At the r²SCAN level, a neutral Nb vacancy in TaNbCo4 in P-6m2 (36-atom cell) shows a mean radial displacement of the defect's first coordination shell (positive outward) of -0.049 Å and a maximum host-atom displacement of 0.212 Å.
According to r²SCAN, the v$_\text{In}^{0}$ defect (site 1 of 5) in ordered InP$_{0.5}$As$_{0.5}$ in Pmm2, no. 25 (32-atom supercell) has a mean radial displacement of the defect's first coordination shell (positive outward) of -0.746 Å and a maximum host-atom displacement of 2.433 Å.
According to r²SCAN, the Sc$_\text{Hf}^{0}$ defect in ScHfN$_{2}$ in P6$_{3}$/mmc, no. 194 (32-atom supercell) has a mean radial displacement of the defect's first coordination shell (positive outward) of 0.017 Å and a maximum host-atom displacement of 0.018 Å.
At the r²SCAN level, the v$_\text{Se}^{0}$ defect (next to 3 Cr and 1 Cu) in Cu$_{2}$Cr$_{3}$SbSe$_{8}$ in R$\bar{3}$m, no. 166 (28-atom supercell) shows a mean radial displacement of the defect's first coordination shell (positive outward) of 0.277 Å and a maximum host-atom displacement of 0.638 Å.
According to HSE, the v$_\text{Te}^{0}$ defect in BaIn$_{2}$Te$_{4}$ in I422, no. 97 (28-atom supercell) has a mean radial displacement of the defect's first coordination shell (positive outward) of -0.267 Å and a maximum host-atom displacement of 0.357 Å.
According to r²SCAN, the v$_\text{Pt}^{0}$ defect in Pt$_{2}$Cu$_{3}$ in P4$_{2}$/m, no. 84 (40-atom supercell) has a mean radial displacement of the defect's first coordination shell (positive outward) of -0.050 Å and a maximum host-atom displacement of 0.083 Å.
According to r²SCAN, a neutral As vacancy in InGa2N2As in Imm2 (30-atom cell) has a mean radial displacement of the defect's first coordination shell (positive outward) of -0.298 Å and a maximum host-atom displacement of 0.500 Å.
At the GGA-PBEsol level, the Fe$_\text{Ag}^{0}$ defect in FeAgCuO$_{4}$ in Imma, no. 74 (28-atom supercell) shows a mean radial displacement of the defect's first coordination shell (positive outward) of -0.239 Å and a maximum host-atom displacement of 0.250 Å.
At the r²SCAN level, a neutral Ru-on-W antisite in Ti2WRu in P4/mmm (32-atom cell) shows a mean radial displacement of the defect's first coordination shell (positive outward) of -0.037 Å and a maximum host-atom displacement of 0.049 Å.
At the r²SCAN level, the Cu$_\text{Ag}^{0}$ defect (next to 8 Ag and 4 Cu) in Ag$_{7}$Cu in I4/mmm, no. 139 (32-atom supercell) shows a mean radial displacement of the defect's first coordination shell (positive outward) of -0.053 Å and a maximum host-atom displacement of 0.065 Å.
At the r²SCAN level, the Va$_\text{Mn}^{0}$ defect in V$_{3}$Mn$_{2}$Co in P4/mmm, no. 123 (24-atom supercell) (remark: doubtful) shows a mean radial displacement of the defect's first coordination shell (positive outward) of -0.051 Å and a maximum host-atom displacement of 0.057 Å.
At the r²SCAN level, the Mo$_\text{Co}^{0}$ defect (site 1 of 3) in TaMoCo$_{4}$ in C2/m, no. 12 (36-atom supercell) shows a mean radial displacement of the defect's first coordination shell (positive outward) of 0.044 Å and a maximum host-atom displacement of 0.077 Å.
At the r²SCAN level, the v$_\text{Na}^{0}$ defect in ordered Cs$_{0.5}$Na$_{0.5}$MgSb in P4mm, no. 99 (24-atom supercell) shows a mean radial displacement of the defect's first coordination shell (positive outward) of -0.012 Å and a maximum host-atom displacement of 0.102 Å.
At the r²SCAN level, the Zn$_\text{Ni}^{0}$ defect in ZnNi$_{2}$Se$_{4}$ in I4$_{1}$/amd, no. 141 (28-atom supercell) shows a mean radial displacement of the defect's first coordination shell (positive outward) of 0.121 Å and a maximum host-atom displacement of 0.155 Å.
According to r²SCAN, the v$_\text{Mn}^{0}$ defect in Nb$_{5}$Mn in P4/mmm, no. 123 (24-atom supercell) has a mean radial displacement of the defect's first coordination shell (positive outward) of -0.021 Å and a maximum host-atom displacement of 0.046 Å.
At the r²SCAN level, the v$_\text{Ni}^{0}$ defect in ScNi$_{2}$P$_{2}$ in I4/mmm, no. 139 (25-atom supercell) shows a mean radial displacement of the defect's first coordination shell (positive outward) of -0.074 Å and a maximum host-atom displacement of 0.082 Å.
According to r2SCAN+D3(BJ), the Sb$_\text{Se}^{0}$ defect (site 1 of 4) in Sb$_{6}$S$_{2}$Se$_{4}$Te$_{3}$ in P1, no. 1 (30-atom supercell) has a mean radial displacement of the defect's first coordination shell (positive outward) of -0.073 Å and a maximum host-atom displacement of 0.219 Å.
At the r²SCAN level, the Ag$_\text{Al}^{0}$ defect (site 2 of 3) in Ba$_{2}$Ag$_{3}$Al$_{4}$Sn in P$\bar{4}$m2, no. 115 (30-atom supercell) shows a mean radial displacement of the defect's first coordination shell (positive outward) of 0.097 Å and a maximum host-atom displacement of 0.202 Å.
According to r²SCAN, the v$_\text{Cu}^{0}$ defect (next to 3 Ag and 9 Cu) in Ag$_{3}$Cu$_{2}$Al$_{3}$ in P3m1, no. 156 (32-atom supercell) has a mean radial displacement of the defect's first coordination shell (positive outward) of -0.030 Å and a maximum host-atom displacement of 0.074 Å.
According to r²SCAN, the v$_\text{As}^{0}$ defect in YNi$_{4}$As$_{2}$ in P4$_{2}$/mnm, no. 136 (28-atom supercell) has a mean radial displacement of the defect's first coordination shell (positive outward) of -0.008 Å and a maximum host-atom displacement of 0.402 Å.
At the HSE level, the v$_\text{F}^{0}$ defect in HCuOF in P2$_{1}$/c, no. 14 (32-atom supercell) shows a mean radial displacement of the defect's first coordination shell (positive outward) of -0.002 Å and a maximum host-atom displacement of 0.476 Å.
At the r²SCAN level, the v$_\text{Br}^{0}$ defect in Cs$_{2}$SnBr$_{4}$I$_{2}$ in I4/mmm, no. 139 (36-atom supercell) shows a mean radial displacement of the defect's first coordination shell (positive outward) of 0.193 Å and a maximum host-atom displacement of 0.193 Å.
According to r²SCAN, the v$_\text{Hg}^{0}$ defect (site 2 of 3) in ordered Hg$_{0.5}$Zn$_{0.5}$S$_{0.5}$Se$_{0.5}$ in Cm, no. 8 (48-atom supercell) has a mean radial displacement of the defect's first coordination shell (positive outward) of -0.325 Å and a maximum host-atom displacement of 0.349 Å.
At the r²SCAN level, the v$_\text{Cd}^{0}$ defect (site 1 of 2) in ordered Mg$_{0.5}$Cd$_{0.5}$S$_{0.75}$Te$_{0.25}$ in R3m, no. 160 (32-atom supercell) shows a mean radial displacement of the defect's first coordination shell (positive outward) of -0.065 Å and a maximum host-atom displacement of 0.174 Å.